Calculated properties

At the r2SCAN meta-GGA level, Sr2CuNiN2 in P21/m shows a volume of 17.6 Å³/atom. At the r2SCAN+rVV10 level, the (10-14) surface of LiYS2 in R-3m shows a surface energy of 0.65 J/m2. At the r2SCAN meta-GGA level, the La3Tl (100) surface in Pm-3m shows a surface energy of 0.77 J/m2. At the derived from the RPA on the spins' coupling (on r2SCAN+U's orbitals) level, ferric orthophosphate-II shows a lead of the best antiparallel order over parallel spins by the RPA of 12 meV per magnetic atom.